First-principles data

## layer of atomically adsorbed N on the Si-terminated TaSi2(10-12) face, N areal density 4.9 atoms nm⁻²
BEEF-vdW on rescaled rev-vdW-DF2 geometries results
remark: the same calculation in rev-vdW-DF2 missed its lab check on pure metals
average N adsorption energy referenced to gaseous NH3 less 3/2 H2, negative if exothermic: -0.16 eV

## atomic N adlayer on the Al/Ir-terminated IrAl(110) surface, N areal density 5.9 atoms nm⁻²
rev-vdW-DF2 results
remark: this method missed its lab check on pure metals; the layer reconstructs the surface, and other reconstructions may be lower; metastable, as a structure with two adatoms bonded lies lower
average N adsorption energy referenced to gaseous NH3 less 3/2 H2, negative if exothermic: 1.21 eV

## layer of atomic N on the Si-terminated tetragonal WSi2(112) surface, N areal density 9.7 atoms nm⁻²
r2SCAN+rVV10 on rescaled rev-vdW-DF2 geometries results
remark: the same calculation in rev-vdW-DF2 missed its lab check on pure metals; the layer reconstructs the surface, and other reconstructions may be lower; metastable, as a structure with one of the layer's atoms under the surface lies lower
average N adsorption energy referenced to gaseous NH3 less 3/2 H2, negative if exothermic: 0.07 eV

## Ru(10-15) step surface with an atomic N adlayer, N areal density 4.9 atoms nm⁻²
r2SCAN+rVV10 on rescaled rev-vdW-DF2 geometries results
remark: the same calculation in rev-vdW-DF2 missed its lab check on pure metals
average N adsorption energy referenced to gaseous NH3 less 3/2 H2, negative if exothermic: -0.06 eV

## a layer of atomic N on the Si-terminated hexagonal MoSi2(10-11) surface, 9.8 N atoms/nm²
BEEF-vdW on rescaled rev-vdW-DF2 geometries results
remark: the same calculation in rev-vdW-DF2 missed its lab check on pure metals; the layer reconstructs the surface, and other reconstructions may be lower
average N adsorption energy referenced to gaseous NH3 less 3/2 H2, negative if exothermic: 0.17 eV

## layer of atomic N on the Si/Ti-terminated C54-TiSi2(131) surface, axes a < b < c, 5.4 N atoms/nm²
RPBE on rescaled rev-vdW-DF2 geometries results
remark: the same calculation in rev-vdW-DF2 missed its lab check on pure metals
average N adsorption energy referenced to gaseous NH3 less 3/2 H2, negative if exothermic: -0.06 eV